{"compound": "Sc₂MgTiB₄N₂", "space_group": "P2/m", "method": "r2SCAN", "net moment [μB/atom]": 0.00}
{"compound": "KB₁₂N₁₂(N₃)", "space_group": "P1", "method": "r2SCAN+rVV10", "net moment [μB/atom]": 0.00}